First-principles data

crystal	symmetry	system	method	result
niobium arsenide	Pnma, orthorhombic	on the lattice of MoAs	PBEsol	density of states within about 0.2 eV of the Fermi level 0.349 states/eV per atom
InSr	Cmcm, orthorhombic	-	r²SCAN	density 4.774 g/cm³; mean distance to the nearest neighbour 3.286 Å; lattice constant a 4.381 Å; lattice constant b 12.83 Å; lattice constant c 5.009 Å; shortest distance from In to another atom 3.112 Å
NiTe₂O₆F₂	P-3, trigonal	-	r2SCAN+rVV10	volume 13 Å³ per atom
Ag₂SrSe₂	C2/c, monoclinic	on the lattice of SrAg2Te2	B1WC	theoretical smallest direct gap 1.214 eV
Ba2FeTaO6	Fm-3m	spins 120° spiral	PBEsol	net moment 0.0 μB per atom
Bi₄HgZnRb₄Cs₄	C2/m, monoclinic	at 1 GPa	WC	mean electron mass 0.24 electron masses
BaCuPSe4	I-4	-	SevenNet-l3i5 (machine-learned potential)	bulk modulus 26 GPa
RuLa₃Mg	Pm-3m, cubic	-0.5% biaxial strain in the (001) plane	PET-MAD-S 1.6 (machine-learned potential)	energy relative to the unstrained cell 0.200 meV/atom; mean in-plane stress, positive in tension -0.194 GPa